DFT results

Crystal & Space group & Method & Minimum first-shell distance around Lu [Å] & First-shell Lu bond distance (max.) [Å] \\
\hline
Ta$_{3}$LuO$_{9}$ & P2$_{1}$/m & DFT-r2SCAN & 2.272 & 2.491 \\